According to HSE, CuS2O7 in P-1, #2 (at 9 GPa) has a maximum local spin moment of 0.816 μB.
According to mTASK, MnSe in P-3m1 (-2% biaxial strain in the (0001) plane) has a maximum local spin moment of 4.522 μB.
According to HSE, NaCrSe2 in P-3m1, #164 (at 3 GPa) has a maximum local spin moment of 3.121 μB. Measurements on NaCrSe2 (R-3m) at ambient pressure find an ordered moment of 2.36 μB (for Cr, powder neutron diffraction).
According to HSE, VGaF3 in Pm-3m, #221 has a maximum local spin moment of 2.407 μB.
According to DFT-LDA, Mg2MnSe3 in Imm2, #44 has a maximum local spin moment of 4.068 μB, a magnetocrystalline anisotropy energy (MAE, easy axis positive) of -0.016 meV atom⁻¹, a uniaxial magnetocrystalline anisotropy constant Ku (positive for easy axis) of -0.102 MJ/m³ and an orbital moment of the most magnetic element of 0.015 μB.
At the HSE level, SrCo2NiF8 in P2/m, #10 (remark: not the ground state) shows a maximum local spin moment of 2.720 μB.
At the HSE level, cobalt metastannate in R-3, #148 (-3% uniaxial strain along [0001], other dimensions held) shows a maximum local spin moment of 2.727 μB, an E_strain of 8.141 meV atom⁻¹ and a uniaxial stress σ (positive in tension) of -7.314 GPa.
According to HSE12s, Rb3CrTe4 in I-43m, #217 (-1.5% biaxial strain in the (001) plane, other dimensions held) has a maximum local spin moment of 3.265 μB.
At the HSE level, Sn2Cr3S8 in C2/m, #12 (on the lattice of Sn2Cr3Se8) shows a maximum local spin moment of 3.034 μB.
At the DFT-LDA level, OsHBr2Cl4 in C2/m, #12 (-3% biaxial strain in the (100) plane, other dimensions held) shows a maximum local spin moment of 1.608 μB.
At the GGA-PBEsol level, BaInVF6 in P3m1, #156 (spins up-up-down) shows a maximum local spin moment of 1.473 μB and an energy relative to the ferromagnetically initialized solution of 0.204 meV per V atom.
According to HSEsol, cuprokalininite (copper thiochromite) (started as I41/amd) has a maximum local spin moment of 3.030 μB.